| Crystal | Case | Method | Remark | Shortest Al-S distance (Al with 6 neighbors) [Å] | Longest Al-S distance (Al with 6 neighbors) [Å] | Al-S distance (Al with 4 neighbors) [Å] | Al-Se distance (Al with 4 neighbors) [Å] |
|---|---|---|---|---|---|---|---|
| an α-In2Se3-type monolayer of Al2S2Se (S-Al-S-Al-Se from the bottom) | the polar form is the one with its fourfold metal below, in the reversed form with its fourfold metal above, on the polar form's lattice | r2SCAN+rVV10 | not checked against measurements | 2.35 | 2.58 | 2.17 | 2.40 |